Computed values

| crystal | case | theory | remark | result |
|---|---|---|---|---|
| atomic N coadsorbed with 5.9 preadsorbed NH per nm² on Ru(0001) | 1.02 nm² cell | rev-vdW-DF2 | - | net atoms-in-molecules (AIM) charge of the adsorbate -0.87 e; work function change upon adsorption, ΔΦ 0.15 eV; highest harmonic vibrational frequency of the adsorbate 568 cm-1 |
| gas-phase reaction Co(mmp)3 → Co(mmp)2 + mmp | mmp: 1-methoxy-2-methyl-2-propoxo | a collision-limit estimate on r2SCAN-D4//PBE0-D3(BJ) | not checked against measurements; a ground state's spin is unsure | common logarithm of an upper bound on the high-pressure-limit rate constant in s⁻¹ at 200 °C -3.2; common logarithm of an upper bound on the high-pressure-limit rate constant in s⁻¹ at 300 °C 1.1; common logarithm of an upper bound on the high-pressure-limit rate constant in s⁻¹ at 400 °C 4.0 |
| otherwise clean GaN(10-10) | reaction N2H4(g) + H* → N2H3* + H2(g) (exchange with a surface group; the molecule's H atom bonds to the surface group's H atom, and the rest of the molecule stays on the surface) at a surface Ga atom, 1.32 nm² cell | r2SCAN+rVV10 | - | q$_B$(reacting Ga, TS) 1.68 e; q$_B$(reacting N, TS) -0.85 e |
| I2(a) → 2 I(a) on MoSi$_2$(112) (tetragonal, Si termination) | - | RPBE//rev-vdW-DF2 | the saddle is mainly another motion than the bond's breaking | E$_{TS}$ − E$_{IS}$, with the adsorbed reactant as initial state 0.11 eV; E$_a$,app (from the gas-phase reactant) -0.68 eV |
| adsorbed NO on unpassivated Ge(100) with a p(2×2) buckled-dimer reconstruction | coverage 0.78 per nm², intact | HSE06-D3//r2SCAN+rVV10 | the same calculation in r2SCAN+rVV10 missed its lab check | adsorption energy (negative if bound) -0.50 eV |
| ferroelectric orthorhombic (Pca2_1) HfO$_2$ (001) film sandwiched between short-circuited SrO-terminated SrVO$_3$(001) electrodes | 8 cation planes thick, cubic perovskite SrVO3 strained to fit the film, abrupt single-domain model, polarization counted from cubic fluorite, planes counted from the interface that the polarization points away from | r2SCAN+rVV10 | not checked against measurements; the electrode is strained by up to 7.2% | out-of-plane polar offset Δz(cation–anion) at cation plane 2 0.33 Å; out-of-plane polar offset Δz(cation–anion) at cation plane 3 0.33 Å; out-of-plane polar offset Δz(cation–anion) at cation plane 4 0.33 Å; out-of-plane polar offset Δz(cation–anion) at cation plane 5 0.33 Å; out-of-plane polar offset Δz(cation–anion) at cation plane 6 0.34 Å; out-of-plane polar offset Δz(cation–anion) at cation plane 7 0.36 Å |
| gas-phase reaction Al(CH3O)I2 → AlI2 + CH3O | - | ωB97M(2)//PBE0-D3(BJ) | not checked against measurements | Δ$_r$H(298 K) 457.6 kJ/mol |
| OH-terminated amorphous SiO$_2$ (4.1 OH nm⁻²) | MoCl5 adsorbed on a full inhibitor layer of benzotriazole (bound by benzotriazole + OH* → C6H4N3* + H2O; 2.1 per nm²), 1.45 nm² cell | optB88-vdW//r2SCAN+rVV10 | not checked against measurements; one patch of a glass that a learned potential made; the slab has a lower form | molecular adsorption energy, E(surface + molecule) − E(surface) − E(molecule) -1.05 eV |